Simulation summary

Within rev-vdW-DF2//r2SCAN+rVV10, the reaction Hf(NMe2)4 → Hf(NMe2)3* + NMe2* (Hf(NMe2)4 = tetrakis(dimethylamido)hafnium) at a full inhibitor layer of acetic acid (bound by AcOH + OH* → C2H3O2* + H2O; 4.1 per nm²) on amorphous MoO3 with 4.1 OH per nm² (a model of molybdenum's native oxide) (1.46 nm² cell) (remark: not checked against measurements; a lower path may exist; from a constrained structure, not a true saddle; includes a rearrangement of the surface; one patch of a glass that a learned potential made; other bonds change too; the reference layer relaxed to a lower form) is found to have an activation barrier from the adsorbed state of 0.26 eV. A Mg-on-Si substitution (Mg(Si)) in 4H-silicon carbide (on the quasi-cubic site of Si, net spin 2 μB at charge 0 and 1 μB at charge -1) was studied in HISS + one-dimensional multiphonon theory with HSE06 coupling (remark: from an extrapolated curve; such values missed their lab check badly, and real capture can be far faster), where its direct MPE hole capture cross section at 300 K (initial charge -1) equals 8.1e-15 cm². An Ar interstitial (Ar(i)) in ordered In0.125Al0.875N in Cm (an ordered alloy, in the growth that favours it most, with chemical potentials relative to the elements of 0 eV for Ar) was studied in r2SCAN with HSE06 band edges (remark: a lower state may be missing; not checked against measurements), where its E_form at the VBM (q = +1) equals 7.30 eV, its E_form at the VBM (q = 0) equals 9.53 eV, its E_form at the VBM (q = -2) equals 19.30 eV and its formation energy with the Fermi level at midgap equals 9.53 eV. Within r2SCAN, interstitial H in amorphous In-Zn-O with an In/Zn atomic ratio of 1/2 (charge +1, as a hydroxyl whose O is bonded to In at 2.12 Å, In at 2.14 Å, with the next O 1.82 Å from H) (remark: a learned potential made the glass; this method's wavenumbers just missed their lab check) is found to have a harmonic vibrational frequency of the O-H stretch of 3457 cm⁻¹, an interatomic distance of the O–H bond of 0.978 Å and a net atomic charge of H from Bader analysis of 0.60 e. An In atom (bonded to 5 O and 1 H; to 5 O without the defect; 2.30 Å from the defect) at interstitial H (charge -1; as H on metal; nearest metals In at 1.8 Å, In at 2.3 Å, Ga at 3.2 Å, Zn at 3.5 Å and Ga at 3.5 Å) in amorphous InGaZnO4 with a low mass density of 5.53 g cm⁻³ was studied in r2SCAN (remark: such values missed their lab check, which had only other elements; a learned potential made the glass; usually not the lowest form at this charge), where its quadrupole coupling constant C_Q of ¹¹⁵In equals 257 MHz and its asymmetry parameter of the nuclear quadrupole interaction equals 0.78. Within transition-state theory on r2SCAN+rVV10, the reaction Si-CH3 + H2 → Si-H + CH4 of one molecule with one Si-CH3 bond in organosilicate glass (SiCOH) with two methyl groups to three Si (modelled as Si27C18O45H54) (at one 1.83 Å bond picked for a low transition state, with the attacked Si bonded to 3 O and 1 C, and the leaving C to 3 H and 1 Si at angles of 110°, 111° and 113° to the bond) (remark: not checked against measurements; the glass is a bond-switching model; other bonds change too; no tunnelling or back reaction) is found to have a log10 of the frequency factor in s⁻¹ at 25 °C, zero-point term included of 10.2, a decadic logarithm of the rate coefficient in s⁻¹ for a molecule in the site neighbouring the bond at 400 °C of -11.0, a log₁₀ of the pseudo-first-order rate constant per bond in s⁻¹, in equilibrium with gas at 1 bar and 400 °C of -15.0, a log10 of the frequency factor in s⁻¹ at 400 °C, zero-point term included of 10.3, a decadic logarithm of the rate coefficient in s⁻¹ for a molecule in the site neighbouring the bond at 900 °C of -2.1 and a log₁₀ of the pseudo-first-order rate constant per bond in s⁻¹, in equilibrium with gas at 1 bar and 900 °C of -5.8. one Ru atom on free-standing monolayer h-BN with a single B vacancy, at 6% biaxial tension was studied in rev-vdW-DF2 on r2SCAN+rVV10 geometries (remark: the same calculation in r2SCAN+rVV10 missed its lab check), where its E_b at the lowest-energy site, relative to the free atom (positive = bound) equals 9.51 eV, its transition-state energy for penetration relative to the free atom equals -8.92 eV, its energy change from an adatom on the pristine sheet to the most stable site equals -7.80 eV and its relative energy of the pass-through transition state (zero: adatom on pristine sheet) equals -7.21 eV. A Ba-on-Zr substitution (Ba(Zr)) in monoclinic zirconia was studied in G0W0@r2SCAN + r2SCAN relaxation energies (remark: a charge may not be stable; the carriers may be the host's own; the host's gap may be too narrow; the carriers probably lie mostly on the host's atoms; not converged with the cell's size; not checked against measurements), where its ε(+1/+2) − E_v equals 0.59 eV. Within rev-vdW-DF2, an ordered monolayer of the silanetriol C11H26O4Si (O-H* + R-Si(OH)3 → O-Si(OH)2R* + H2O, R = 11-hydroxyundecyl) on β-Si3N4(0001) substrate with 6.0 OH sites/nm² and 6.0 NH sites/nm² (2 molecules per nm², 1 per cell) (remark: not checked against measurements; the silanes aren't cross-linked) is found to have a monolayer formation energy per molecule from the uncoated substrate and the vapor (negative values favorable) of -1.53 eV and a reaction energy per unit area relative to the uncoated surface and gas-phase molecules (negative = favorable) of -3.1 eV/nm². the elementary step CH3C(CH3)NCHC* + * → CH3C(CH2)NCHC* + H* on CoSi2(111) with Si termination was studied in optB88-vdW//rev-vdW-DF2 (remark: not checked against measurements), where its ΔE_r (each adsorbed species calculated separately) equals 0.37 eV. Within rev-vdW-DF2, RuCl(CO)* on Ru(0001) (remark: this method missed its lab check) is found to have a formation energy (reference states: Ru(s), CH4(g), H2O(g), HCl(g), H2(g)) of 0.39 eV. Within ωB97M-V/SMD//B3LYP-D4, the second transition state in the aqueous oxidation of the Si-Si bond of Si(GeH3)(SiH3)(OH)-SiH3 (a cluster model of SiGe) by HO2⁻ (3 further explicit waters, etchant at 1 mol/L, multistep oxidation; at this point: Si-O forms, Si-Si breaks, O-O breaks and H transfer) is found to have a Si–Si(leaving group) Wiberg bond index of 0.66, an intrinsic atomic orbital partial charge on the central silicon atom of 0.84 e and a partial charge on the leaving silicon from intrinsic atomic orbital analysis of 0.26 e. Within LAK on r2SCAN geometries, an In atom (neighbours O at 2.08, 2.14, 2.16, 2.17 and 2.19 Å; H at 2.43 Å; nearest metal Zn at 3.05 Å; 2.43 Å from the defect) at interstitial H (charge 0; as H on metal; nearest metals Zn at 1.7 Å, Zn at 1.8 Å, In at 2.4 Å, Zn at 3.2 Å and In at 3.3 Å) in a-In-Zn-O (cation ratio In:Zn = 1:1) (remark: a learned potential made the glass; the structure isn't a minimum in HSE06; the isotropic part lacks core polarization; this form is never the stable one in HSE06) is found to have an A_iso(¹¹⁵In) of -40.4 MHz, a smallest-magnitude principal value of the ¹¹⁵In hyperfine tensor of -37.9 MHz, an intermediate-magnitude principal value of the ¹¹⁵In hyperfine tensor of -40.9 MHz and a largest-magnitude eigenvalue of the In-115 hyperfine matrix of -42.4 MHz. Within ωB97X-D3(BJ), gaseous TeEt2 (name: diethyltellurium) is found to have a Hirshfeld charge on Te of 0.04 e and a net charge on each ethyl moiety from Hirshfeld population analysis of -0.02 e. The reaction [C2H6N]* + Hf(MeCp)2Me(OMe) → Me* + [C2H6N]Hf(MeCp)2(OMe) (Hf(MeCp)2Me(OMe) = methoxo(methyl)bis(methylcyclopentadienyl)hafnium) at a full inhibitor layer of bis(dimethylamino)dimethylsilane (bound by SiMe2(NMe2)2 → SiC4H12N* + C2H6N*; 1.3 per nm²) on pristine W(110) (1.48 nm² cell, gas at 10 Pa) was studied in transition-state theory on optB88-vdW//r2SCAN+rVV10 (remark: not checked against measurements; from a constrained structure, not a true saddle; with estimated vibrations), where its base-10 logarithm of the unimolecular rate constant from the adsorbed state in s⁻¹ at 250 °C equals -13.4. The reaction Al(C2H5)2* + F* + Zn(C2H5)2(g) → Al(C2H5)3* + ZnF(C2H5)(g) at a top Al atom (originally bonded to 4 F and 2 O) on glassy AlOF (in a rebuilt form of the surface, 1.39 nm² cell) was studied in RPBE//r2SCAN+rVV10 (remark: not checked against measurements; a state may be metastable; one site of one small amorphous model), where its ligand uptake energy (negative = exothermic) equals 1.91 eV. Within r2SCAN+rVV10, 1T-PtS2 monolayer, free-standing, with one top-side S point vacancy and one Cr atom (remark: this method missed its lab check; a lower state that displaces an atom of the sheet isn't counted) is found to have an E_b at the lowest-energy site, relative to the free atom (positive = bound) of 3.33 eV, an energy change on moving one Cr atom from the bulk to its most stable site of 0.42 eV and an energy change from an adatom on the pristine sheet to the most stable site of -1.41 eV. Within RPBE ΔSCF on r2SCAN+rVV10 geometries, a Hf atom (in C9H24HfN3; bonded to 3 N, and to N of the surface) of the adsorbed product of the step Hf(NEtMe)4 → Hf(NEtMe)3* + NEtMe* on clean (100)-oriented TiN surface (coverage 0.86 per nm²) (remark: its lab check passed, but had no case like this; its calibration, in a metal, may not carry over; the product may have lower forms; less sure for a transition metal in a compound) is found to have a binding energy of the Hf 4f7/2 photoemission line (zero at the Fermi level, calibrated using one measured line) of 15.61 eV. Within r2SCAN, tantalum substituted for titanium at the (011) twin boundary in C54-structured TiSi2 (most stable site, one solute atom per 1.13 nm², with a the shortest axis and c the longest) is found to have a distance between the tantalum solute and its closest silicon neighbor of 2.52 Å, a distance between the tantalum solute and its closest titanium neighbor of 3.18 Å, a Q_Bader(Ta solute) of 0.87 e and a Voronoi cell volume of the Ta solute of 14.3 Å3. Within r2SCAN+rVV10, the reaction O-H* + SnMe4 → O-SnMe3* + CH4 (first ligand exchange) on hydroxylated wurtzite ZnO(0001), with 5.6 bridging OH per nm² (1.08 nm² cell) (remark: not checked against measurements; the polar slab has an unscreened field) is found to have an adsorption energy of the reactant before it reacts (negative values mean binding) of -0.65 eV, an energy of reaction between isolated reactants and isolated products of -0.98 eV, an E_rxn at the most stable site found (separated products vs. separated reactants) of -1.08 eV, a reaction energy to the adsorbed product state, referenced to the separated reactants, before desorption of -1.26 eV and a desorption energy of the volatile product of 0.28 eV. wz-GaN:Zn,Zr with 12.5% Zn and 12.5% Zr as percentages of all cation sites (stress-free, one quasi-random Ga36Zn6Zr6N48 cell) was studied in PBEsol (remark: not checked against measurements), where its stiffened longitudinal acoustic velocity along c equals 6.92 km/s. The reaction SiMe3(NMe2) → SiMe3* + NMe2* (SiMe3(NMe2) = (dimethylamino)trimethylsilane) on bare amorphous HfO2 (1.19 nm² cell, gas at 10 Pa) was studied in transition-state theory on HSE06-D3(BJ)//r2SCAN+rVV10 (remark: r2SCAN+rVV10 missed its lab check on sticking probabilities; a lower path may exist; one patch of a glass that a learned potential made), where its Arrhenius activation energy at 250 °C, relative to the adsorbed state equals 0.79 eV, its base-10 logarithm of the unimolecular rate constant from the adsorbed state in s⁻¹ at 250 °C equals 3.6, its log10 of the backward rate constant (s⁻¹) at 250 °C equals -6.2 and its log10 of the reaction probability per surface collision at 250 °C equals 0.0. Within PBE0-D3(BJ)/SMD//B3LYP-D4 with no outer waters, the reaction of [Hf(OH)4(H2O)2] with H2O2 in water to give [Hf(HO2)(OH)3(H2O)2] and H2O (ligand, in any protonation state: peroxide) (remark: not checked against measurements, and ωB97M-V/SMD's mean absolute error on binding constants is 8.1 log units) is found to have a log K value for the reaction at 25 °C of -0.3. a vacancy of S beside a vacancy of S in the same plane in free-standing monolayer WSSe (Janus 2H) was studied in r2SCAN+rVV10 (remark: such values missed their lab check), where its acceptor ionization energy (−1/0) equals 1.62 eV, its E_c − ε(−1/0) equals 0.23 eV and its vacuum-referenced (0/-1) charge transition level equals -4.04 eV. Within RPBE on r2SCAN geometries, a Sn-on-Zr substitution (Sn(Zr)) in zirconium nitride in Fm-3m (rich limits set by the pure elements or spontaneous vacancies, ignoring other compounds) (remark: not checked against measurements) is found to have a Sn impurity formation energy in the Zr-rich limit, referenced to bulk Sn of 5.57 eV and a Sn impurity formation energy in the N-rich limit, referenced to bulk Sn of 3.60 eV. Within PBEsol, the band of the antisymmetric deformation of CH3 bonded to C (2 modes per cell) at the reacting site after the step O-H* + Si(nPr)Cl3 → O-Si(nPr)Cl2* + HCl on amorphous SiO2 with 4.1 OH/nm² (1.5 nm² cell) (remark: such values missed their lab check in r2SCAN+rVV10; one small patch, and a learned potential made the glass; the product may have lower forms) is found to have an intensity-weighted average harmonic wavenumber of 1425 cm⁻¹. the aqueous-phase peracetic acid oxidation of the Ge-Sn bond in a GeH3-SnH3 cluster representing GeSn (3 further explicit waters, etchant at 1 mol/L, one-step oxidation) was studied in PBE0-D3(BJ)/SMD//B3LYP-D4 (remark: this method missed its lab check; B3LYP-D4 and ωB97M-V disagree, so the saddle may be misplaced), where its overall free-energy barrier ΔG‡ (25 °C, largest climb from the reactants or any earlier minimum) equals 117.9 kJ mol⁻¹ and its log₁₀(k_TST/s⁻¹) per bond (25 °C, [etchant] = 1 M) equals -7.9. A surface O atom (bonded to 2 Ti; 1.2 Å below the surface's top heavy atom; one of 3 alike) of chlorinated rutile TiO2(110), with 2.6 terminal Cl and 2.6 bridging Cl per nm² was studied in r2SCAN+rVV10, where its shortest O-Ti bond distance equals 1.78 Å and its largest bond length d(O–Ti) equals 1.82 Å. the gas-phase protolysis Co(acac)2 + HCl → Co(acac)Cl + Hacac (Hacac: acetylacetone (enol), acac: acetylacetonate) was studied in ωB97M-V//ωB97X-D3(BJ), where its quantum tunnelling correction factor at 100 °C from the Eckart model for the highest transition state equals 1, its quantum tunnelling correction factor at 200 °C from the Eckart model for the highest transition state equals 1, its quantum tunnelling correction factor at 300 °C from the Eckart model for the highest transition state equals 1 and its quantum tunnelling correction factor at 400 °C from the Eckart model for the highest transition state equals 1. the gas-phase reaction WO(OEt)4 → WO(OEt)3 + OEt was studied in a collision-limit estimate on ωB97M-V//PBE0-D3(BJ) (remark: not checked against measurements; unsure, as CCSD(T) disagrees), where its upper bound on log10(k∞/s⁻¹) at 200 °C equals -17.8, its upper bound on log10(k∞/s⁻¹) at 300 °C equals -11.1 and its upper bound on log10(k∞/s⁻¹) at 400 °C equals -6.3. The In-B pair (In(Si)–B(Si)) in silicon-I (charge -1, spin 1/2, about C3v symmetry, nucleus: Si with 4 Si at 2.36 to 2.39 Å, 3.54 Å from the atom with the most spin, mean of 3 alike) was studied in DD-PBE0 on HSE06 geometries (remark: the isotropic part lacks core polarization), where its A_iso(²⁹Si) equals -27.1 MHz and its ²⁹Si dipolar hyperfine coupling T (A∥ = a_iso + 2T) equals -6.34 MHz. Within r2SCAN+rVV10 on rescaled rev-vdW-DF2 geometries, an interstitial nitrogen impurity just beneath the (110) face of molybdenum (the most weakly bound atom of an adsorbed layer of 10.7 N atoms/nm² (6 per cell), with the others left on the surface, most stable site up to 2.15 Å deep) (remark: the same calculation in rev-vdW-DF2 missed its lab check on pure metals) is found to have a ΔE relative to on-surface N of -0.28 eV.